* α-quartz SiO2, (S_O–Sn_Si) defect complex, charge -1, spin 1/2, about C1 symmetry, nucleus: O with 2 Si at 1.60 to 1.62 Å, 4.34 Å from the atom with the most spin: hybrid DFT (HSE06) ¹⁷O HFC principal value Aii (lowest in magnitude) -4.08 MHz, ¹⁷O HFC principal value Aii (second largest in magnitude) -4.20 MHz, largest-magnitude principal value of the ¹⁷O hyperfine tensor -7.90 MHz, core-polarization contribution to the ¹⁷O isotropic hyperfine coupling constant 0.85 MHz
* corundum (Al2O3), (C_Al–C_O) defect complex, charge 0, spin 1/2, about C1 symmetry, nucleus: O with 4 Al at 1.83 to 2.00 Å, 2.6 Å from the atom with the most spin: hybrid DFT (HSE06) ¹⁷O HFC principal value Aii (lowest in magnitude) -21.6 MHz, ¹⁷O HFC principal value Aii (second largest in magnitude) -21.7 MHz, largest-magnitude principal value of the ¹⁷O hyperfine tensor -48.8 MHz, core-polarization contribution to the ¹⁷O isotropic hyperfine coupling constant 6.93 MHz
* cubic Y2O3, Al_Y center, charge +1, spin 1/2, on the Y site with 6 O at a mean 2.28 Å, about C1 symmetry, nucleus: O with 1 Al at 1.88 Å and 3 Y at 2.40 to 2.54 Å, 2.96 Å from the atom with the most spin: hybrid DFT (HSE06) ¹⁷O HFC principal value Aii (lowest in magnitude) 2.78 MHz, ¹⁷O HFC principal value Aii (second largest in magnitude) 2.96 MHz, largest-magnitude principal value of the ¹⁷O hyperfine tensor -14.3 MHz, core-polarization contribution to the ¹⁷O isotropic hyperfine coupling constant 4.69 MHz
* periclase (MgO), (N_O–H_i) defect complex, charge +1, spin 1/2, about Cs symmetry, nucleus: O with 6 Mg at 2.05 to 2.12 Å, 2.99 Å from the atom with the most spin, mean of 2 alike: hybrid DFT (HSE06) ¹⁷O HFC principal value Aii (lowest in magnitude) 1.80 MHz, ¹⁷O HFC principal value Aii (second largest in magnitude) 1.85 MHz, largest-magnitude principal value of the ¹⁷O hyperfine tensor -4.20 MHz, core-polarization contribution to the ¹⁷O isotropic hyperfine coupling constant 1.43 MHz
* wurtzite ZnO [P63mc], Tc on Zn's site, charge +2, spin 1/2, about Cs symmetry, nucleus: O with 3 Zn at 1.95 to 1.97 Å and 1 Tc at 2.15 Å, 2.15 Å from the atom with the most spin: hybrid DFT (HSE06) (remark: the ground state is unsure; rough, as it's sensitive to the k-mesh) ¹⁷O HFC principal value Aii (lowest in magnitude) -1.81 MHz, ¹⁷O HFC principal value Aii (second largest in magnitude) 2.99 MHz, largest-magnitude principal value of the ¹⁷O hyperfine tensor 4.95 MHz, core-polarization contribution to the ¹⁷O isotropic hyperfine coupling constant -0.12 MHz
* ordered Hf0.5Zr0.5O2 [Pc], (F_O–W_Hf) defect complex, polar orthorhombic phase, Hf and Zr in alternate (001) planes, charge +1, spin 1, on the O site with 2 Hf and 1 Zr at a mean 2.11 Å, about C1 symmetry, nucleus: O with 1 W at 2.07 Å, 2 Zr at 2.14 to 2.26 Å and 1 Hf at 2.24 Å, 2.07 Å from the atom with the most spin: hybrid DFT (HSE06) ¹⁷O HFC principal value Aii (lowest in magnitude) -0.37 MHz, ¹⁷O HFC principal value Aii (second largest in magnitude) -5.05 MHz, largest-magnitude principal value of the ¹⁷O hyperfine tensor 5.79 MHz, core-polarization contribution to the ¹⁷O isotropic hyperfine coupling constant 1.85 MHz
* baddeleyite-type HfO2, (Mg_Hf–S_O) defect complex, charge +1, spin 1/2, on the O site with 3 Hf at a mean 2.08 Å, about C1 symmetry, nucleus: O with 3 Hf at 2.10 to 2.18 Å and 1 Mg at 2.13 Å, 2.92 Å from the atom with the most spin: hybrid DFT (HSE06) (remark: this charge is never the stable one) ¹⁷O HFC principal value Aii (lowest in magnitude) -4.61 MHz, ¹⁷O HFC principal value Aii (second largest in magnitude) -4.72 MHz, largest-magnitude principal value of the ¹⁷O hyperfine tensor -13.7 MHz, core-polarization contribution to the ¹⁷O isotropic hyperfine coupling constant 2.23 MHz
* monoclinic ZrO2, (C_O–Y_Zr) defect complex, charge +2, spin 1/2, on the O site with 3 Zr at a mean 2.09 Å, about C1 symmetry, nucleus: O with 1 C at 1.37 Å, 1 Zr at 2.15 Å and 1 Y at 2.30 Å, 1.37 Å from the atom with the most spin: hybrid DFT (HSE06) ¹⁷O HFC principal value Aii (lowest in magnitude) 6.89 MHz, ¹⁷O HFC principal value Aii (second largest in magnitude) 8.54 MHz, largest-magnitude principal value of the ¹⁷O hyperfine tensor -55.4 MHz, core-polarization contribution to the ¹⁷O isotropic hyperfine coupling constant 16.4 MHz